First-principles data

AuCu3-type ScIn₃, biaxial ε∥ = -1%, (001) plane
functional: DFT (PBEsol)
density of electronic states g(E) within roughly 0.2 eV on either side of the Fermi level: 0.489 states/eV per atom
Fermi velocity averaged over the Fermi surface: 5.867 10⁵ m/s
E(ε) − E(0): 2.230 meV atom⁻¹
avg. in-plane stress (+ = tension): -1.323 GPa

TaSi3C4 [Cm]
functional: DFT (PBEsol)
density of electronic states g(E) within roughly 0.2 eV on either side of the Fermi level: 0.285 states/eV per atom

ZrMoS₄ [P2/m]
functional: rev-vdW-DF2
density of electronic states g(E) within roughly 0.2 eV on either side of the Fermi level: 0.615 states/eV per atom

Pb₃Ge₂Si [P3m1], fixed Sn₃Ge₂Si cell
functional: DFT-LDA
density of electronic states g(E) within roughly 0.2 eV on either side of the Fermi level: 0.058 states/eV per atom

Ti₂MnFe [P4/mmm]
functional: DFT (PBE)
density of electronic states g(E) within roughly 0.2 eV on either side of the Fermi level: 0.623 states/eV per atom
Fermi velocity averaged over the Fermi surface: 3.903 10⁵ m/s
spin polarization P close to the Fermi level: -45.37 %
Voigt–Reuss–Hill shear modulus: 83.86 GPa
isotropic Young's modulus in the Voigt–Reuss–Hill (VRH) scheme: 217.9 GPa
C11: 339.4 GPa

Cu3PAs [P-6m2]
functional: PBE+D3
density of electronic states g(E) within roughly 0.2 eV on either side of the Fermi level: 0.771 states/eV per atom

LiAgCu [Imma]
functional: DFT-LDA
density of electronic states g(E) within roughly 0.2 eV on either side of the Fermi level: 0.313 states/eV per atom

Pt2Te3 [R-3m], +3.6% uniaxial strain along [0001]
functional: PBE+D3(BJ)
density of electronic states g(E) within roughly 0.2 eV on either side of the Fermi level: 0.283 states/eV per atom
E(ε) − E(0): 5.395 meV atom⁻¹
uniaxial stress (tension positive): 1.948 GPa

Ta₃B₂Si [P3̄m1]
functional: DFT-LDA
density of electronic states g(E) within roughly 0.2 eV on either side of the Fermi level: 0.367 states/eV per atom

Li₃Ga [Fm3̄m], fixed Li₃Ag cell
functional: DFT (PBE)
density of electronic states g(E) within roughly 0.2 eV on either side of the Fermi level: 0.409 states/eV per atom
Fermi velocity averaged over the Fermi surface: 8.032 10⁵ m/s

RuNbO₄ [Cmmm]
functional: rSCAN
density of electronic states g(E) within roughly 0.2 eV on either side of the Fermi level: 0.539 states/eV per atom
spin polarization P close to the Fermi level: -67.14 %
largest local spin magnetic moment μ_spin: 0.856 μB

Na₄MgAu [I422]
functional: DFT (PBEsol)
density of electronic states g(E) within roughly 0.2 eV on either side of the Fermi level: 0.399 states/eV per atom

SnSi4C3Ge2 [P3m1]
functional: RPBE
density of electronic states g(E) within roughly 0.2 eV on either side of the Fermi level: 0.138 states/eV per atom

Ta₂HfW₂C₅ [C2/m]
functional: revTPSS
density of electronic states g(E) within roughly 0.2 eV on either side of the Fermi level: 0.323 states/eV per atom

Cr4N [P-43m]
functional: revPBE
density of electronic states g(E) within roughly 0.2 eV on either side of the Fermi level: 1.530 states/eV per atom

Na₂CoNiO₄ [P3̄m1], biaxial ε∥ = -1.6%, (0001) plane
functional: DFT (PBEsol)
density of electronic states g(E) within roughly 0.2 eV on either side of the Fermi level: 0.402 states/eV per atom
spin polarization P close to the Fermi level: 79.36 %
largest local spin magnetic moment μ_spin: 0.732 μB
E(ε) − E(0): 5.507 meV atom⁻¹
avg. in-plane stress (+ = tension): -5.550 GPa

Zr3Mo3GaSn [R3], at 9 GPa
functional: RPBE
density of electronic states g(E) within roughly 0.2 eV on either side of the Fermi level: 1.055 states/eV per atom

PdTa2S2Se4 [C2/m], +1% biaxial strain in the (010) plane
functional: PBE+D3(BJ)
density of electronic states g(E) within roughly 0.2 eV on either side of the Fermi level: 0.192 states/eV per atom
E(ε) − E(0): 1.310 meV atom⁻¹
avg. in-plane stress (+ = tension): 1.133 GPa

RuCo₂Ni [P4/mmm]
functional: WC
remark: not the ground state
density of electronic states g(E) within roughly 0.2 eV on either side of the Fermi level: 1.381 states/eV per atom
Fermi velocity averaged over the Fermi surface: 2.672 10⁵ m/s
spin polarization P close to the Fermi level: -34.09 %
largest local spin magnetic moment μ_spin: 1.283 μB

ordered Sn₀.₅Ge₀.₅ [P6₃/mmc]
functional: DFT (PBE)
density of electronic states g(E) within roughly 0.2 eV on either side of the Fermi level: 0.487 states/eV per atom
Fermi velocity averaged over the Fermi surface: 10.08 10⁵ m/s
energy relative to the I4̄m2 phase: 27.98 meV atom⁻¹

PtNi3Ga4 [R3]
functional: DFT (PBE)
density of electronic states g(E) within roughly 0.2 eV on either side of the Fermi level: 0.326 states/eV per atom

TaW₂MoN₄ [P3̄m1], biaxial ε∥ = -0.8%, (0001) plane
functional: optB88-vdW
density of electronic states g(E) within roughly 0.2 eV on either side of the Fermi level: 0.422 states/eV per atom

TiWGe [P6̄2m]
functional: DFT (PBE)
density of electronic states g(E) within roughly 0.2 eV on either side of the Fermi level: 0.876 states/eV per atom

PbGe₂SnTe₅ [P3m1], pressure: 0.5 GPa
functional: DFT-LDA
remark: doubtful
density of electronic states g(E) within roughly 0.2 eV on either side of the Fermi level: 0.509 states/eV per atom